Relaxed structures from a DFT study of the reaction SiH2Cl* → SiHCl* + H* (decomposition of an adsorbed fragment; the group's H moves to a surface Si atom that is two bonds from its site) at the two atoms of one dimer (Si-SiH2Cl and Si-Cl) on otherwise clean Si(001)-2×1, strained by +1.5% in its plane

They can include metastable forms and reference structures, such as a clean host or a free molecule. Learned potentials proposed many of the starting structures, and made any amorphous part.

A slab (Cl2H34Si113), relaxed in r2SCAN+rVV10 with the first 64 atoms held:
149
Lattice="15.6054 0 0 0 15.6054 0 0 0 25" pbc="T T F"
H 1.951 0.807 6
H 5.852 0.807 6
H 9.753 0.807 6
H 13.655 0.807 6
H 1.951 3.094 6
H 5.852 3.094 6
H 9.753 3.094 6
H 13.655 3.094 6
H 1.951 4.708 6
H 5.852 4.708 6
H 9.753 4.708 6
H 13.655 4.708 6
H 1.951 6.996 6
H 5.852 6.996 6
H 9.753 6.996 6
H 13.655 6.996 6
H 1.951 8.61 6
H 5.852 8.61 6
H 9.753 8.61 6
H 13.655 8.61 6
H 1.951 10.897 6
H 5.852 10.897 6
H 9.753 10.897 6
H 13.655 10.897 6
H 1.951 12.511 6
H 5.852 12.511 6
H 9.753 12.511 6
H 13.655 12.511 6
H 1.951 14.798 6
H 5.852 14.798 6
H 9.753 14.798 6
H 13.655 14.798 6
Si 1.951 1.951 6.955
Si 5.852 1.951 6.955
Si 9.753 1.951 6.955
Si 13.655 1.951 6.955
Si 1.951 5.852 6.955
Si 5.852 5.852 6.955
Si 9.753 5.852 6.955
Si 13.655 5.852 6.955
Si 1.951 9.753 6.955
Si 5.852 9.753 6.955
Si 9.753 9.753 6.955
Si 13.655 9.753 6.955
Si 1.951 13.655 6.955
Si 5.852 13.655 6.955
Si 9.753 13.655 6.955
Si 13.655 13.655 6.955
Si 0 1.951 8.3
Si 3.901 1.951 8.3
Si 7.803 1.951 8.3
Si 11.704 1.951 8.3
Si 0 5.852 8.3
Si 3.901 5.852 8.3
Si 7.803 5.852 8.3
Si 11.704 5.852 8.3
Si 0 9.753 8.3
Si 3.901 9.753 8.3
Si 7.803 9.753 8.3
Si 11.704 9.753 8.3
Si 0 13.655 8.3
Si 3.901 13.655 8.3
Si 7.803 13.655 8.3
Si 11.704 13.655 8.3
Si 3.964 0 9.638
Si 7.789 0.001 9.645
Si 11.768 0.001 9.639
Si 15.589 0 9.646
Si 3.919 3.901 9.644
Si 7.747 3.903 9.646
Si 11.721 3.899 9.644
Si 15.547 3.9 9.637
Si 3.961 7.803 9.638
Si 7.775 7.803 9.636
Si 11.761 7.803 9.637
Si 15.59 7.803 9.644
Si 3.919 11.704 9.645
Si 7.748 11.702 9.647
Si 11.717 11.704 9.648
Si 15.545 11.706 9.637
Si 1.985 0 10.88
Si 9.79 0.003 10.88
Si 1.919 3.901 10.88
Si 9.731 3.902 10.894
Si 1.983 7.803 10.882
Si 9.772 7.805 10.864
Si 1.918 11.705 10.879
Si 9.727 11.698 10.904
Si 5.878 0.001 11.087
Si 13.68 0.001 11.093
Si 5.826 3.902 11.09
Si 13.632 3.893 11.082
Si 5.871 7.804 11.087
Si 13.678 7.803 11.082
Si 5.827 11.702 11.093
Si 13.63 11.712 11.083
Si 9.756 1.947 12.199
Si 1.949 1.95 12.188
Si 1.951 5.851 12.189
Si 9.727 5.865 12.17
Si 9.717 9.735 12.191
Si 1.948 9.755 12.189
Si 1.95 13.655 12.187
Si 9.759 13.663 12.195
Si 5.847 1.949 12.486
Si 13.653 1.951 12.494
Si 13.67 5.846 12.469
Si 5.851 5.853 12.484
Si 5.85 9.752 12.491
Si 13.667 9.759 12.471
Si 5.846 13.658 12.485
Si 13.652 13.656 12.494
Si 3.781 1.848 13.717
Si 11.587 1.836 13.733
Si 7.911 2.044 13.717
Si 0.117 2.053 13.717
Si 0.119 5.746 13.717
Si 7.931 5.805 13.684
Si 11.589 5.882 13.662
Si 3.785 5.956 13.715
Si 3.782 9.651 13.714
Si 11.588 9.722 13.672
Si 7.919 9.794 13.717
Si 0.117 9.86 13.718
Si 0.118 13.552 13.716
Si 7.914 13.57 13.71
Si 3.781 13.759 13.717
Si 11.586 13.774 13.73
Si 1 0 14.442
Si 2.903 3.903 14.443
Si 10.664 3.87 14.433
Si 0.992 7.803 14.441
Si 2.902 11.704 14.443
Si 10.666 11.739 14.435
Si 8.804 0.004 14.456
Si 8.477 7.791 14.868
Si 10.885 7.799 14.873
Si 3.226 0.001 15.134
Si 0.674 3.9 15.133
Si 8.447 3.926 15.076
Si 3.22 7.804 15.127
Si 0.672 11.707 15.135
Si 8.455 11.694 15.067
Si 11.033 0.002 15.156
Cl 11.638 7.791 16.811
H 6.27 7.15 17.02
Si 7.698 7.554 17.061
H 8.481 6.535 17.796
Cl 7.826 9.333 18.094

A slab (Cl2H34Si113), relaxed in r2SCAN+rVV10 with the first 64 atoms held:
149
Lattice="15.6054 0 0 0 15.6054 0 0 0 25" pbc="T T F"
H 1.951 0.807 6
H 5.852 0.807 6
H 9.753 0.807 6
H 13.655 0.807 6
H 1.951 3.094 6
H 5.852 3.094 6
H 9.753 3.094 6
H 13.655 3.094 6
H 1.951 4.708 6
H 5.852 4.708 6
H 9.753 4.708 6
H 13.655 4.708 6
H 1.951 6.996 6
H 5.852 6.996 6
H 9.753 6.996 6
H 13.655 6.996 6
H 1.951 8.61 6
H 5.852 8.61 6
H 9.753 8.61 6
H 13.655 8.61 6
H 1.951 10.897 6
H 5.852 10.897 6
H 9.753 10.897 6
H 13.655 10.897 6
H 1.951 12.511 6
H 5.852 12.511 6
H 9.753 12.511 6
H 13.655 12.511 6
H 1.951 14.798 6
H 5.852 14.798 6
H 9.753 14.798 6
H 13.655 14.798 6
Si 1.951 1.951 6.955
Si 5.852 1.951 6.955
Si 9.753 1.951 6.955
Si 13.655 1.951 6.955
Si 1.951 5.852 6.955
Si 5.852 5.852 6.955
Si 9.753 5.852 6.955
Si 13.655 5.852 6.955
Si 1.951 9.753 6.955
Si 5.852 9.753 6.955
Si 9.753 9.753 6.955
Si 13.655 9.753 6.955
Si 1.951 13.655 6.955
Si 5.852 13.655 6.955
Si 9.753 13.655 6.955
Si 13.655 13.655 6.955
Si 0 1.951 8.3
Si 3.901 1.951 8.3
Si 7.803 1.951 8.3
Si 11.704 1.951 8.3
Si 0 5.852 8.3
Si 3.901 5.852 8.3
Si 7.803 5.852 8.3
Si 11.704 5.852 8.3
Si 0 9.753 8.3
Si 3.901 9.753 8.3
Si 7.803 9.753 8.3
Si 11.704 9.753 8.3
Si 0 13.655 8.3
Si 3.901 13.655 8.3
Si 7.803 13.655 8.3
Si 11.704 13.655 8.3
Si 3.965 0 9.639
Si 7.789 0 9.646
Si 11.767 0 9.64
Si 15.59 0 9.647
Si 3.92 3.901 9.646
Si 7.745 3.903 9.647
Si 11.716 3.9 9.646
Si 15.547 3.898 9.634
Si 3.96 7.802 9.64
Si 7.774 7.803 9.637
Si 11.76 7.802 9.637
Si 15.593 7.803 9.644
Si 3.921 11.705 9.644
Si 7.747 11.703 9.647
Si 11.72 11.707 9.643
Si 15.549 11.707 9.635
Si 1.986 0 10.882
Si 9.789 0.001 10.883
Si 1.919 3.899 10.877
Si 9.725 3.908 10.899
Si 1.983 7.804 10.887
Si 9.771 7.803 10.865
Si 1.921 11.705 10.879
Si 9.73 11.703 10.894
Si 5.879 0 11.09
Si 13.681 0 11.092
Si 5.827 3.904 11.096
Si 13.631 3.889 11.075
Si 5.87 7.803 11.091
Si 13.679 7.803 11.079
Si 5.826 11.701 11.094
Si 13.632 11.715 11.076
Si 9.752 1.948 12.199
Si 1.948 1.951 12.188
Si 1.944 5.848 12.187
Si 9.714 5.87 12.184
Si 9.724 9.742 12.176
Si 1.949 9.758 12.192
Si 1.951 13.654 12.187
Si 9.757 13.66 12.198
Si 5.846 1.949 12.489
Si 13.653 1.95 12.491
Si 13.67 5.84 12.459
Si 5.852 5.855 12.496
Si 5.853 9.751 12.494
Si 13.672 9.765 12.46
Si 5.847 13.656 12.489
Si 13.656 13.655 12.492
Si 3.78 1.846 13.72
Si 11.588 1.835 13.729
Si 7.911 2.042 13.722
Si 0.116 2.051 13.718
Si 0.11 5.733 13.71
Si 7.924 5.808 13.719
Si 3.778 5.948 13.714
Si 11.594 5.875 13.653
Si 3.784 9.653 13.721
Si 11.597 9.728 13.656
Si 7.932 9.799 13.7
Si 0.113 9.87 13.711
Si 0.119 13.55 13.717
Si 7.914 13.562 13.718
Si 3.78 13.756 13.72
Si 11.591 13.77 13.73
Si 2.896 3.897 14.446
Si 10.665 3.868 14.434
Si 0.964 7.8 14.415
Si 2.899 11.704 14.449
Si 10.667 11.737 14.433
Si 0.996 15.604 14.443
Si 8.802 -0.001 14.456
Si 10.906 7.8 14.849
Si 8.502 7.811 14.868
Si 3.223 -0.001 15.134
Si 11.033 0 15.149
Si 0.665 3.896 15.139
Si 8.453 3.919 15.088
Si 3.175 7.798 15.094
Si 0.667 11.707 15.141
Si 8.454 11.683 15.079
Cl 11.67 7.783 16.789
Si 7.899 8.034 17.116
Cl 5.964 8.77 17.166
H 8.764 9.021 17.799
H 7.913 6.75 17.855

A slab (Cl2H34Si113), relaxed in r2SCAN+rVV10 with the first 64 atoms held:
149
Lattice="15.6054 0 0 0 15.6054 0 0 0 25" pbc="T T F"
H 1.951 0.807 6
H 5.852 0.807 6
H 9.753 0.807 6
H 13.655 0.807 6
H 1.951 3.094 6
H 5.852 3.094 6
H 9.753 3.094 6
H 13.655 3.094 6
H 1.951 4.708 6
H 5.852 4.708 6
H 9.753 4.708 6
H 13.655 4.708 6
H 1.951 6.996 6
H 5.852 6.996 6
H 9.753 6.996 6
H 13.655 6.996 6
H 1.951 8.61 6
H 5.852 8.61 6
H 9.753 8.61 6
H 13.655 8.61 6
H 1.951 10.897 6
H 5.852 10.897 6
H 9.753 10.897 6
H 13.655 10.897 6
H 1.951 12.511 6
H 5.852 12.511 6
H 9.753 12.511 6
H 13.655 12.511 6
H 1.951 14.798 6
H 5.852 14.798 6
H 9.753 14.798 6
H 13.655 14.798 6
Si 1.951 1.951 6.955
Si 5.852 1.951 6.955
Si 9.753 1.951 6.955
Si 13.655 1.951 6.955
Si 1.951 5.852 6.955
Si 5.852 5.852 6.955
Si 9.753 5.852 6.955
Si 13.655 5.852 6.955
Si 1.951 9.753 6.955
Si 5.852 9.753 6.955
Si 9.753 9.753 6.955
Si 13.655 9.753 6.955
Si 1.951 13.655 6.955
Si 5.852 13.655 6.955
Si 9.753 13.655 6.955
Si 13.655 13.655 6.955
Si 0 1.951 8.3
Si 3.901 1.951 8.3
Si 7.803 1.951 8.3
Si 11.704 1.951 8.3
Si 0 5.852 8.3
Si 3.901 5.852 8.3
Si 7.803 5.852 8.3
Si 11.704 5.852 8.3
Si 0 9.753 8.3
Si 3.901 9.753 8.3
Si 7.803 9.753 8.3
Si 11.704 9.753 8.3
Si 0 13.655 8.3
Si 3.901 13.655 8.3
Si 7.803 13.655 8.3
Si 11.704 13.655 8.3
Si 3.948 -0.001 9.634
Si 7.76 0 9.633
Si 11.741 3.903 9.638
Si 15.558 3.901 9.632
Si 3.945 7.802 9.629
Si 7.765 7.802 9.628
Si 11.75 7.801 9.646
Si 3.93 11.706 9.65
Si 11.745 11.704 9.635
Si 15.559 11.705 9.631
Si 11.736 -0.001 9.655
Si 15.571 0 9.653
Si 3.931 3.9 9.651
Si 7.769 3.901 9.655
Si 15.573 7.803 9.651
Si 7.77 11.706 9.653
Si 1.972 -0.001 10.88
Si 1.927 3.901 10.881
Si 9.766 3.906 10.898
Si 1.972 7.803 10.879
Si 9.747 7.801 10.864
Si 1.927 11.704 10.881
Si 9.77 11.703 10.889
Si 9.731 15.6 10.887
Si 13.655 -0.001 11.107
Si 5.848 3.894 11.101
Si 13.653 3.903 11.075
Si 5.855 7.803 11.063
Si 13.662 7.803 11.107
Si 5.847 11.713 11.097
Si 13.655 11.703 11.073
Si 5.856 15.604 11.078
Si 9.753 1.946 12.196
Si 1.95 1.95 12.188
Si 1.95 5.853 12.187
Si 9.78 5.867 12.185
Si 9.79 9.742 12.167
Si 1.951 9.752 12.189
Si 1.951 13.655 12.189
Si 9.755 13.652 12.205
Si 5.854 1.933 12.494
Si 13.658 1.965 12.487
Si 13.654 5.837 12.489
Si 5.834 5.864 12.472
Si 5.836 9.745 12.464
Si 13.653 9.77 12.487
Si 13.656 13.639 12.489
Si 5.856 13.668 12.497
Si 7.922 9.718 13.64
Si 3.783 1.841 13.715
Si 7.922 1.828 13.728
Si 11.592 2.047 13.718
Si 0.119 2.059 13.716
Si 0.118 5.745 13.715
Si 11.58 5.796 13.706
Si 7.911 5.895 13.674
Si 3.779 5.965 13.717
Si 3.783 9.646 13.716
Si 11.579 9.826 13.699
Si 0.116 9.86 13.713
Si 0.118 13.546 13.717
Si 11.596 13.539 13.727
Si 3.784 13.764 13.717
Si 7.922 13.759 13.738
Si 0.989 -0.001 14.44
Si 2.912 3.901 14.435
Si 8.827 3.871 14.436
Si 0.992 7.804 14.44
Si 2.915 11.706 14.441
Si 8.834 11.718 14.461
Si 10.725 15.594 14.451
Si 11.024 7.815 14.834
Si 8.606 7.816 14.873
Si 3.216 0 15.134
Si 0.688 3.903 15.131
Si 11.04 3.919 15.088
Si 3.221 7.806 15.141
Si 0.687 11.702 15.13
Si 11.061 11.679 15.128
Si 8.495 15.6 15.145
Cl 11.709 7.822 16.801
Si 7.754 8.018 17.041
H 6.321 7.639 17.088
Cl 7.881 10.017 17.562
H 8.517 7.239 18.04

A slab (Cl2H34Si113), relaxed in r2SCAN+rVV10 with the first 64 atoms held:
149
Lattice="15.6054 0 0 0 15.6054 0 0 0 25" pbc="T T F"
H 1.951 0.807 6
H 5.852 0.807 6
H 9.753 0.807 6
H 13.655 0.807 6
H 1.951 3.094 6
H 5.852 3.094 6
H 9.753 3.094 6
H 13.655 3.094 6
H 1.951 4.708 6
H 5.852 4.708 6
H 9.753 4.708 6
H 13.655 4.708 6
H 1.951 6.996 6
H 5.852 6.996 6
H 9.753 6.996 6
H 13.655 6.996 6
H 1.951 8.61 6
H 5.852 8.61 6
H 9.753 8.61 6
H 13.655 8.61 6
H 1.951 10.897 6
H 5.852 10.897 6
H 9.753 10.897 6
H 13.655 10.897 6
H 1.951 12.511 6
H 5.852 12.511 6
H 9.753 12.511 6
H 13.655 12.511 6
H 1.951 14.798 6
H 5.852 14.798 6
H 9.753 14.798 6
H 13.655 14.798 6
Si 1.951 1.951 6.955
Si 5.852 1.951 6.955
Si 9.753 1.951 6.955
Si 13.655 1.951 6.955
Si 1.951 5.852 6.955
Si 5.852 5.852 6.955
Si 9.753 5.852 6.955
Si 13.655 5.852 6.955
Si 1.951 9.753 6.955
Si 5.852 9.753 6.955
Si 9.753 9.753 6.955
Si 13.655 9.753 6.955
Si 1.951 13.655 6.955
Si 5.852 13.655 6.955
Si 9.753 13.655 6.955
Si 13.655 13.655 6.955
Si 0 1.951 8.3
Si 3.901 1.951 8.3
Si 7.803 1.951 8.3
Si 11.704 1.951 8.3
Si 0 5.852 8.3
Si 3.901 5.852 8.3
Si 7.803 5.852 8.3
Si 11.704 5.852 8.3
Si 0 9.753 8.3
Si 3.901 9.753 8.3
Si 7.803 9.753 8.3
Si 11.704 9.753 8.3
Si 0 13.655 8.3
Si 3.901 13.655 8.3
Si 7.803 13.655 8.3
Si 11.704 13.655 8.3
Si 3.947 0 9.633
Si 7.76 0 9.633
Si 11.739 3.903 9.638
Si 15.559 3.9 9.63
Si 3.944 7.802 9.631
Si 7.763 7.803 9.629
Si 11.749 7.801 9.646
Si 11.745 11.704 9.634
Si 15.562 11.705 9.631
Si 11.737 0 9.654
Si 15.571 0 9.653
Si 3.932 3.9 9.652
Si 7.768 3.901 9.654
Si 15.575 7.803 9.652
Si 3.932 11.706 9.651
Si 7.77 11.705 9.654
Si 1.972 -0.001 10.88
Si 9.733 0 10.884
Si 1.927 3.9 10.879
Si 9.763 3.909 10.899
Si 1.972 7.804 10.883
Si 9.745 7.803 10.866
Si 1.93 11.702 10.883
Si 9.771 11.704 10.89
Si 5.855 -0.001 11.077
Si 13.655 -0.001 11.107
Si 5.849 3.896 11.103
Si 13.652 3.899 11.07
Si 5.855 7.804 11.067
Si 13.662 7.803 11.105
Si 5.848 11.709 11.101
Si 13.655 11.705 11.07
Si 1.951 1.95 12.187
Si 9.751 1.948 12.197
Si 1.946 5.85 12.187
Si 9.772 5.869 12.187
Si 9.787 9.745 12.169
Si 1.953 9.753 12.195
Si 1.952 13.654 12.188
Si 9.753 13.657 12.199
Si 5.854 1.934 12.493
Si 13.657 1.965 12.486
Si 13.653 5.832 12.48
Si 5.835 5.866 12.477
Si 5.838 9.742 12.475
Si 13.656 9.772 12.482
Si 13.658 13.638 12.487
Si 5.854 13.669 12.494
Si 3.784 1.84 13.716
Si 7.92 1.831 13.729
Si 0.118 2.056 13.714
Si 11.592 2.05 13.717
Si 0.11 5.738 13.709
Si 11.582 5.788 13.695
Si 7.909 5.902 13.687
Si 3.776 5.957 13.716
Si 3.785 9.643 13.727
Si 7.925 9.714 13.652
Si 11.584 9.818 13.693
Si 0.112 9.863 13.712
Si 0.119 13.544 13.716
Si 11.595 13.548 13.722
Si 3.784 13.761 13.716
Si 7.92 13.771 13.73
Si 2.909 3.896 14.439
Si 8.824 3.875 14.44
Si 0.975 7.799 14.426
Si 2.914 11.702 14.445
Si 8.827 11.729 14.438
Si 0.989 15.603 14.439
Si 10.717 15.601 14.449
Si 11.042 7.802 14.825
Si 8.626 7.818 14.888
Si 0.682 3.9 15.128
Si 11.04 3.921 15.087
Si 3.194 7.797 15.124
Si 0.685 11.701 15.131
Si 11.045 11.68 15.097
Si 3.217 15.603 15.131
Si 8.49 15.604 15.15
Cl 11.77 7.793 16.778
Cl 6.128 9.287 16.959
Si 7.839 8.12 17.073
H 7.478 6.857 17.759
H 8.824 8.876 17.878

A slab (Cl2H34Si113), relaxed in r2SCAN+rVV10 with the first 64 atoms held:
149
Lattice="15.6054 0 0 0 15.6054 0 0 0 25" pbc="T T F"
H 1.951 0.807 6
H 5.852 0.807 6
H 9.753 0.807 6
H 13.655 0.807 6
H 1.951 3.094 6
H 5.852 3.094 6
H 9.753 3.094 6
H 13.655 3.094 6
H 1.951 4.708 6
H 5.852 4.708 6
H 9.753 4.708 6
H 13.655 4.708 6
H 1.951 6.996 6
H 5.852 6.996 6
H 9.753 6.996 6
H 13.655 6.996 6
H 1.951 8.61 6
H 5.852 8.61 6
H 9.753 8.61 6
H 13.655 8.61 6
H 1.951 10.897 6
H 5.852 10.897 6
H 9.753 10.897 6
H 13.655 10.897 6
H 1.951 12.511 6
H 5.852 12.511 6
H 9.753 12.511 6
H 13.655 12.511 6
H 1.951 14.798 6
H 5.852 14.798 6
H 9.753 14.798 6
H 13.655 14.798 6
Si 1.951 1.951 6.955
Si 5.852 1.951 6.955
Si 9.753 1.951 6.955
Si 13.655 1.951 6.955
Si 1.951 5.852 6.955
Si 5.852 5.852 6.955
Si 9.753 5.852 6.955
Si 13.655 5.852 6.955
Si 1.951 9.753 6.955
Si 5.852 9.753 6.955
Si 9.753 9.753 6.955
Si 13.655 9.753 6.955
Si 1.951 13.655 6.955
Si 5.852 13.655 6.955
Si 9.753 13.655 6.955
Si 13.655 13.655 6.955
Si 0 1.951 8.3
Si 3.901 1.951 8.3
Si 7.803 1.951 8.3
Si 11.704 1.951 8.3
Si 0 5.852 8.3
Si 3.901 5.852 8.3
Si 7.803 5.852 8.3
Si 11.704 5.852 8.3
Si 0 9.753 8.3
Si 3.901 9.753 8.3
Si 7.803 9.753 8.3
Si 11.704 9.753 8.3
Si 0 13.655 8.3
Si 3.901 13.655 8.3
Si 7.803 13.655 8.3
Si 11.704 13.655 8.3
Si 3.948 0.001 9.634
Si 7.76 0.001 9.633
Si 3.931 3.899 9.65
Si 11.746 3.901 9.635
Si 15.56 3.901 9.631
Si 3.945 7.803 9.629
Si 7.765 7.803 9.628
Si 11.75 7.803 9.646
Si 11.741 11.702 9.638
Si 15.558 11.704 9.632
Si 11.736 0.001 9.656
Si 15.571 0.001 9.653
Si 7.77 3.9 9.654
Si 15.573 7.803 9.651
Si 3.93 11.706 9.651
Si 7.769 11.704 9.654
Si 1.972 0.001 10.88
Si 9.731 0.005 10.887
Si 1.929 3.901 10.882
Si 9.771 3.901 10.889
Si 1.972 7.802 10.879
Si 9.746 7.803 10.866
Si 1.927 11.704 10.882
Si 9.765 11.699 10.897
Si 5.856 0.003 11.078
Si 13.656 0.002 11.107
Si 5.847 3.893 11.097
Si 13.656 3.902 11.073
Si 5.856 7.802 11.063
Si 13.662 7.802 11.107
Si 5.847 11.711 11.1
Si 13.652 11.703 11.075
Si 1.952 1.951 12.189
Si 9.757 1.953 12.206
Si 1.952 5.853 12.188
Si 9.793 5.86 12.169
Si 9.779 9.738 12.185
Si 1.948 9.751 12.188
Si 1.951 13.656 12.188
Si 9.752 13.659 12.196
Si 5.857 1.938 12.497
Si 13.658 1.967 12.488
Si 13.654 5.835 12.487
Si 5.836 5.861 12.465
Si 5.834 9.742 12.47
Si 13.651 9.768 12.488
Si 13.657 13.641 12.486
Si 5.854 13.672 12.492
Si 7.923 5.887 13.641
Si 3.786 1.843 13.716
Si 7.923 1.849 13.739
Si 0.119 2.062 13.717
Si 11.597 2.068 13.727
Si 0.117 5.742 13.714
Si 11.582 5.78 13.701
Si 3.783 5.962 13.716
Si 3.779 9.644 13.716
Si 7.909 9.711 13.675
Si 11.579 9.811 13.707
Si 0.114 9.856 13.713
Si 0.117 13.55 13.715
Si 11.591 13.56 13.715
Si 3.785 13.766 13.716
Si 7.92 13.777 13.726
Si 0.987 0.003 14.441
Si 10.725 0.014 14.449
Si 2.911 3.902 14.439
Si 0.989 7.8 14.44
Si 2.916 11.706 14.437
Si 8.827 11.734 14.435
Si 8.839 3.888 14.467
Si 11.027 7.792 14.836
Si 8.61 7.789 14.87
Si 3.215 0.002 15.132
Si 8.496 0.005 15.142
Si 0.685 3.904 15.138
Si 11.068 3.926 15.134
Si 3.22 7.803 15.139
Si 0.69 11.702 15.12
Si 11.04 11.689 15.089
Cl 11.711 7.787 16.802
Si 7.756 7.561 17.031
H 6.286 7.76 17.04
Cl 8.124 5.609 17.616
H 8.396 8.463 18.017

A slab (Cl2H34Si113), relaxed in r2SCAN+rVV10 with the first 64 atoms held:
149
Lattice="15.6054 0 0 0 15.6054 0 0 0 25" pbc="T T F"
H 1.951 0.807 6
H 5.852 0.807 6
H 9.753 0.807 6
H 13.655 0.807 6
H 1.951 3.094 6
H 5.852 3.094 6
H 9.753 3.094 6
H 13.655 3.094 6
H 1.951 4.708 6
H 5.852 4.708 6
H 9.753 4.708 6
H 13.655 4.708 6
H 1.951 6.996 6
H 5.852 6.996 6
H 9.753 6.996 6
H 13.655 6.996 6
H 1.951 8.61 6
H 5.852 8.61 6
H 9.753 8.61 6
H 13.655 8.61 6
H 1.951 10.897 6
H 5.852 10.897 6
H 9.753 10.897 6
H 13.655 10.897 6
H 1.951 12.511 6
H 5.852 12.511 6
H 9.753 12.511 6
H 13.655 12.511 6
H 1.951 14.798 6
H 5.852 14.798 6
H 9.753 14.798 6
H 13.655 14.798 6
Si 1.951 1.951 6.955
Si 5.852 1.951 6.955
Si 9.753 1.951 6.955
Si 13.655 1.951 6.955
Si 1.951 5.852 6.955
Si 5.852 5.852 6.955
Si 9.753 5.852 6.955
Si 13.655 5.852 6.955
Si 1.951 9.753 6.955
Si 5.852 9.753 6.955
Si 9.753 9.753 6.955
Si 13.655 9.753 6.955
Si 1.951 13.655 6.955
Si 5.852 13.655 6.955
Si 9.753 13.655 6.955
Si 13.655 13.655 6.955
Si 0 1.951 8.3
Si 3.901 1.951 8.3
Si 7.803 1.951 8.3
Si 11.704 1.951 8.3
Si 0 5.852 8.3
Si 3.901 5.852 8.3
Si 7.803 5.852 8.3
Si 11.704 5.852 8.3
Si 0 9.753 8.3
Si 3.901 9.753 8.3
Si 7.803 9.753 8.3
Si 11.704 9.753 8.3
Si 0 13.655 8.3
Si 3.901 13.655 8.3
Si 7.803 13.655 8.3
Si 11.704 13.655 8.3
Si 15.555 0.001 9.644
Si 3.92 3.898 9.635
Si 7.762 3.902 9.627
Si 11.757 3.887 9.626
Si 15.57 3.896 9.633
Si 3.936 7.811 9.63
Si 7.76 7.805 9.629
Si 11.757 7.815 9.624
Si 15.584 7.804 9.638
Si 3.947 11.698 9.647
Si 15.569 11.707 9.647
Si 3.931 0.002 9.654
Si 7.775 0.004 9.655
Si 11.722 0.01 9.665
Si 7.774 11.696 9.657
Si 11.722 11.697 9.662
Si 9.762 3.877 10.838
Si 9.761 7.826 10.836
Si 1.934 -0.002 10.893
Si 9.739 0.031 10.948
Si 1.939 3.904 10.891
Si 1.964 7.804 10.89
Si 1.96 11.708 10.888
Si 9.74 11.668 10.946
Si 5.86 0.006 11.096
Si 13.645 0.008 11.103
Si 5.837 3.898 11.053
Si 13.665 3.882 11.073
Si 5.843 7.82 11.065
Si 13.671 7.806 11.065
Si 5.865 11.681 11.104
Si 13.65 11.713 11.09
Si 9.845 5.853 12.029
Si 1.897 1.953 12.188
Si 1.967 5.856 12.204
Si 1.994 9.757 12.186
Si 1.947 13.654 12.208
Si 9.777 13.651 12.22
Si 9.742 2.004 12.257
Si 9.73 9.694 12.257
Si 13.698 5.846 12.431
Si 5.836 5.854 12.409
Si 5.875 1.975 12.484
Si 13.665 1.957 12.512
Si 5.83 9.729 12.53
Si 13.623 9.751 12.462
Si 5.836 13.648 12.477
Si 13.638 13.658 12.502
Si 7.992 5.852 13.394
Si 11.624 5.84 13.58
Si 0.133 1.959 13.74
Si 3.799 1.958 13.669
Si 11.583 1.959 13.727
Si 0.116 5.744 13.71
Si 3.817 5.963 13.721
Si 0.087 9.761 13.664
Si 3.752 9.753 13.741
Si 11.572 9.758 13.729
Si 3.788 13.543 13.731
Si 7.896 13.644 13.705
Si 11.574 13.648 13.749
Si 0.098 13.763 13.727
Si 7.894 2.092 13.822
Si 7.878 9.608 13.823
Si 2.846 3.954 14.426
Si 1.054 7.768 14.408
Si 1.059 11.748 14.428
Si 2.841 15.567 14.425
Si 8.845 0.047 14.47
Si 8.857 11.64 14.474
Si 10.997 7.734 14.824
Si 11.009 3.965 14.859
Si 8.611 4.141 14.891
Si 8.59 7.561 14.895
Si 11.056 0.013 14.978
Si 11.068 11.69 15.012
Si 0.633 0.036 15.074
Si 0.636 3.878 15.079
Si 3.256 7.832 15.07
Si 3.269 11.669 15.093
H 11.531 4.049 16.254
Si 7.997 5.838 16.488
Cl 5.936 5.807 16.728
Cl 11.75 7.625 16.766
H 8.566 5.842 17.863
